Computed values

| compound | system | theory | a-axis lattice constant [Å] | average nearest-neighbor distance [Å] | distance between the outermost atomic planes [Å] | mean separation ⟨d⟩ between hafnium and its 6 closest neighbors [Å] | mean separation ⟨d⟩ between niobium and its 6 closest neighbors [Å] |
|---|---|---|---|---|---|---|---|
| NbHfS₄ | two-dimensional crystal | DFT (PBE) | 3.441 | 2.508 | 3.179 | 2.564 | 2.498 |